Simulation summary

ScInN2 [P-4m2] / DFT-r2SCAN / shear modulus 48 GPa / Young's modulus 129 GPa
AcHgTl [P63mc] / r²SCAN+rVV10 / shear modulus 30 GPa / Young's modulus 76 GPa